{"compound": "Sn2AuPd9", "space_group": "P4/mmm", "system": "neutral palladium vacancy (V_Pd) (site 4 of 4), 24 atoms per supercell", "method": "DFT (r2SCAN)", "average outward relaxation of the first-neighbor shell around the defect [angstrom]": -0.040, "maximum host-atom displacement [angstrom]": 0.142}
{"compound": "Rh2Sb", "space_group": "Pnma", "system": "neutral Rh vacancy (site 2 of 2), 24-atom cell", "method": "DFT (r2SCAN)", "average outward relaxation of the first-neighbor shell around the defect [angstrom]": -0.034, "maximum host-atom displacement [angstrom]": 0.118}
{"compound": "NbTi3C2N2", "space_group": "Cmmm", "system": "neutral nitrogen on the carbon site (N_C), 32 atoms per supercell", "method": "DFT (r2SCAN)", "average outward relaxation of the first-neighbor shell around the defect [angstrom]": 0.018, "maximum host-atom displacement [angstrom]": 0.025}
{"compound": "In5FeY", "space_group": "P4/mmm", "system": "neutral yttrium on the iron site (Y_Fe), 28 atoms per supercell", "method": "DFT (r2SCAN)", "average outward relaxation of the first-neighbor shell around the defect [angstrom]": 0.220, "maximum host-atom displacement [angstrom]": 0.222}
{"compound": "Zn2CsBO3Cl2", "space_group": "R32", "system": "neutral cesium vacancy (V_Cs), 36 atoms per supercell", "method": "DFT (r2SCAN)", "average outward relaxation of the first-neighbor shell around the defect [angstrom]": 0.010, "maximum host-atom displacement [angstrom]": 0.052}
{"compound": "PdTiGe", "space_group": "P-6m2", "system": "neutral titanium on the germanium site (Ti_Ge), 36 atoms per supercell", "method": "DFT (r2SCAN)", "average outward relaxation of the first-neighbor shell around the defect [angstrom]": -0.007, "maximum host-atom displacement [angstrom]": 0.199}
{"compound": "Ga4PAs3", "space_group": "Amm2", "system": "neutral P vacancy, 32-atom cell", "method": "DFT (r2SCAN)", "average outward relaxation of the first-neighbor shell around the defect [angstrom]": -0.136, "maximum host-atom displacement [angstrom]": 0.418}
{"compound": "Al5In3P6Sb2", "space_group": "Cm", "system": "neutral antimony on the indium site (Sb_In) (site 3 of 3), 48 atoms per supercell", "method": "DFT (r2SCAN)", "average outward relaxation of the first-neighbor shell around the defect [angstrom]": 0.150, "maximum host-atom displacement [angstrom]": 0.357}
{"compound": "OsRb2F2Cl4", "space_group": "C2/m", "system": "neutral chlorine vacancy (V_Cl), 36 atoms per supercell", "method": "DFT (r2SCAN)", "remark": "doubtful: the run may have ended in a false, metastable or unconverged electronic or spin state", "average outward relaxation of the first-neighbor shell around the defect [angstrom]": 0.051, "maximum host-atom displacement [angstrom]": 0.316}
{"compound": "Al7P4Sb3", "space_group": "R3", "system": "neutral aluminum vacancy (V_Al) (site 1 of 3), 42 atoms per supercell", "method": "DFT (r2SCAN)", "average outward relaxation of the first-neighbor shell around the defect [angstrom]": 0.059, "maximum host-atom displacement [angstrom]": 0.268}
{"compound": "Zn4S2SeTe", "space_group": "Pmm2", "system": "neutral selenium on the tellurium site (Se_Te), 32 atoms per supercell", "method": "DFT (r2SCAN)", "average outward relaxation of the first-neighbor shell around the defect [angstrom]": -0.129, "maximum host-atom displacement [angstrom]": 0.132}
{"compound": "Zn2Cu3Ta", "space_group": "P4/mmm", "system": "neutral copper on the tantalum site (Cu_Ta), 24 atoms per supercell", "method": "DFT (r2SCAN)", "average outward relaxation of the first-neighbor shell around the defect [angstrom]": -0.060, "maximum host-atom displacement [angstrom]": 0.091}
{"compound": "NiCo2Ta", "space_group": "P4/mmm", "system": "neutral nickel vacancy (V_Ni), 32 atoms per supercell", "method": "DFT (r2SCAN)", "average outward relaxation of the first-neighbor shell around the defect [angstrom]": -0.018, "maximum host-atom displacement [angstrom]": 0.076}
{"compound": "SnAl3Ni4RuLa6", "space_group": "P-6m2", "system": "neutral ruthenium on the nickel site (Ru_Ni) (12-fold site), 30 atoms per supercell", "method": "DFT (r2SCAN)", "average outward relaxation of the first-neighbor shell around the defect [angstrom]": 0.021, "maximum host-atom displacement [angstrom]": 0.047}
{"compound": "RuNa2F6", "space_group": "P-31m", "system": "neutral ruthenium on the sodium site (Ru_Na), 27 atoms per supercell", "method": "DFT (r2SCAN)", "average outward relaxation of the first-neighbor shell around the defect [angstrom]": -0.197, "maximum host-atom displacement [angstrom]": 0.270}
{"compound": "CsNa2H2F", "space_group": "Immm", "system": "neutral H vacancy, 30-atom cell", "method": "DFT (r2SCAN)", "average outward relaxation of the first-neighbor shell around the defect [angstrom]": 0.057, "maximum host-atom displacement [angstrom]": 0.064}